With rev-vdW-DF2, we obtain for the dissociation of BHN(C(CH3)(NCH3))(CH3)* into Me-amd* and BH* on Co(0001) (Me-amd: N,N'-dimethylacetamidinate) a length of the breaking B-N bond in the transition state of 2.03 angstrom, a transition-state imaginary-mode wavenumber with immobile slab atoms, sign dropped of 214 cm-1, a net QTAIM charge on the adsorbate in the transition state of -0.45 e and a ZPE correction to the forward barrier of -0.03 eV.